| formula | space group | case | theory | remark | result |
|---|---|---|---|---|---|
| B2 CoGa | No. 221 | +2.4% [001] uniaxial strain | r2SCAN-L | doubtful: the average over energy may be far from the value at the Fermi level itself, and can even change the other way | D(E) averaged from about 0.2 eV below to about 0.2 eV above EF 0.591 states/eV per atom |
| monoclinic HfZr2STe5 | No. 8 | biaxial ε∥ = +1%, (001) plane | HSE06+D3(BJ) | - | D(E) averaged from about 0.2 eV below to about 0.2 eV above EF 0.087 states/eV per atom |
| trigonal Sc6O | No. 162 | biaxial ε∥ = -3.6%, (0001) plane | DFT-PBEsol | - | D(E) averaged from about 0.2 eV below to about 0.2 eV above EF 1.511 states/eV per atom; strain energy Es 28.38 meV per atom; average in-plane stress (σxx + σyy)/2 (tensile > 0) -6.393 GPa |
| rhombohedral Rh2Pd3 | No. 166 | pressure: 4 GPa | rSCAN | - | D(E) averaged from about 0.2 eV below to about 0.2 eV above EF 1.661 states/eV per atom |